Computed values

* pristine Ru(0001) compared to a-SiO2 with a surface OH density of 4.1 per nm², initial uptake of (benzene)(1,3-cyclohexadiene)ruthenium after the inhibitor bis(dimethylamino)dimethylsilane (100 Pa; a layer with a one-molecule gap in each cell wherever it stays), precursor gas at 10 Pa: transition-state theory on r²SCAN+rVV10 (no better than guessing on published processes) (remark: this method missed its lab check on sticking probabilities; first steps on ideal surfaces, not a film's selectivity; one patch of a glass that a learned potential made; the slab has a lower form; this approach missed its lab check on selectivity; uptake on Ru(0001) may be too high; uptake on SiO2 is rough) log10 of the uptake rate on Ru(0001) over that on SiO2 (150 °C) 19.3, log10 of the uptake rate on Ru(0001) over that on SiO2 (250 °C) 17.3